{"compound": "tetragonal SrZrPd2", "space_group": "P4/mmm", "method": "PET-OMAD-S (machine-learned potential)", "lowest Γ-point phonon frequency excluding acoustic modes (imaginary reported as negative) [cm^-1]": 67.06}
{"compound": "LaTaN2O", "space_group": "Fmm2", "method": "DFT-LDA", "directional harmonic mean hole mass ⟨1/m_h*⟩⁻¹ [m_e]": 3.268}
{"compound": "tetragonal Al4NP2As", "space_group": "P-4m2", "method": "GGA-PBEsol", "bulk modulus K [GPa]": 98}
{"compound": "rhombohedral LaIn4AgS8", "space_group": "R3m", "method": "DFT-LDA", "remark": "doubtful: it includes the strain energy of another functional's geometry", "excess enthalpy over a mechanical mixture of F-43m La5AgS8 and F-43m In5AgS8 [meV per atom]": 45.49}